According to GGA-PBE, orthorhombic ReSe8TaW2 in Pmm2 (uniaxial strain ε = -0.8% along [001]) has a net spin moment of 0.00 Bohr magnetons per atom.